Calculated properties

[RPBE//r²SCAN+rVV10] SiO2(101) (α-cristobalite, 4.9 single silanols/nm²), reaction Sn-O-H* + LaCp3 → Sn-O-La(C5H5)2* + CpH (next cycle's ligand exchange; following O-H* + SnCl4 → O-SnCl3* + HCl and then O-SnCl3* + H2O → O-SnCl2(OH)* + HCl and then O-SnCl2(OH)* + H2O → O-SnCl(OH)2* + HCl and then O-SnCl(OH)2* + H2O → O-Sn(OH)3* + HCl; the grafted Sn is bonded to one O and one OH of the surface), A_cell = 1.63 nm² (remark: r2SCAN+rVV10 missed its lab check on barriers; the path ends above the lowest product, and the step's own rise may be far lower; the starting surface has a lower form): overall barrier (largest rise from any state to a later one, desorption included) = 0.82 eV
[RPBE//r²SCAN+rVV10] Ge(100) 2×1 with both atoms of every dimer bearing one I, etch step (*Ge)2(*GeI)GeI + Br(g) → (*Ge)2GeIBr + *GeI• (Br• breaking the Ge-Ge dimer bond), 1.28 nm² slab cell (remark: r2SCAN+rVV10 missed its lab check on barriers; a ligand bridges two atoms, which the equation doesn't show; its electronic state is in doubt; semilocal DFT tends to lower or remove radicals' barriers; the etchant has already bound at the start; the saddle may be that of another motion): overall barrier (largest rise from any state to a later one) = 0.47 eV
[rev-vdW-DF2//r²SCAN+rVV10] Si0.5Ge0.5(100)-2×1 capped with one F per dimer atom, etch step (*Ge)GeF3 + F(g) → *Ge• + GeF4(g) (F• breaking the last Ge-Ge back bond; once the site has reacted with 2 F2), 1.22 nm² slab cell (remark: r2SCAN+rVV10 missed its lab check on barriers; no saddle was found; one random arrangement of the alloy; other bonds change too; semilocal DFT tends to lower or remove radicals' barriers): overall barrier (largest rise from any state to a later one, desorption included) = 0.44 eV
[RPBE//r²SCAN+rVV10] fluorinated wurtzite ZnO(10-10), with 11.9 F per nm², ligand transfer F* + Al(CH3)3 → CH3* + AlF(CH3)2, which hands CH3 to a top Zn atom (originally bonded to 4 F and 1 O; already with 1 CH3 in place of as many F; already 4.5 Å from its original site), 1.34 nm² cell (remark: r2SCAN+rVV10 missed its lab check on barriers; a higher saddle may lie on the way; a lower path may exist; a more strongly bound state lies off this path; the barrier may be largely the molecule's release from another site; the surface is metastable, as it has a lower form): overall barrier (largest rise from any state to a later one, desorption included) = 1.01 eV